Calculations on C1 Ti2 Zn1 (space group R-3m, #166) with r²SCAN yield an interband ε2 at 3 eV of 15 and an interband ε2 at 5 eV of 8.2.
Calculations on Ag1 Pu1 S3 Tl1 (space group Cmcm, #63) with HSE06 yield a calculated min. direct gap of 1.24 eV.
Calculations on B1 Ti1 W1 (space group Cmcm, #63) with r²SCAN yield a Vzz(Ti) of 1.16 ×10²¹ V/m², an asymmetry parameter η of the Ti EFG tensor of 0.12, a magnitude of the Ti quadrupole coupling constant of 6.93 MHz, a max. NQR freq. (Ti) of 1.48 MHz, a Vzz(W) of 5.94 ×10²¹ V/m² and an asymmetry parameter η of the W EFG tensor of 0.38.
With r²SCAN, we obtain for VMn2Fe (space group F-43m) a bare plasma frequency ωpl of 5.09 eV, a root-mean-square Fermi velocity of 3.74 ×10⁵ m/s, a ρλ of 8.10 ×10⁻¹⁶ Ω m² and a spin polarization P of the electric current of 40 %.
Calculations on Cu1 Li6 Pt2 (space group R-3m, #166) with r²SCAN yield a real dielectric function ε1(633 nm) of -3.9 and an imaginary part of the relative permittivity at 633 nm of 7.7.
Calculations on B4 Mg1 Ta1 (space group P6/mmm, #191) with r²SCAN yield an average volume of magnesium atoms by Bader partitioning of 5.0 Å3, an average volume of tantalum atoms by Bader partitioning of 11.5 Å3 and an average volume of boron atoms by Bader partitioning of 9.9 Å3.
Calculations on LaScIr (space group Pnma) with r²SCAN yield a N(EF) including spin-orbit coupling of 0.88 per eV per atom and an atomization energy per atom with SOC of 5.52 eV/atom.
Calculations on Mn4 Nb1 V3 (space group Pmmm, #47) with r²SCAN yield a local magnetic moment on Nb of -0.85 μ_B.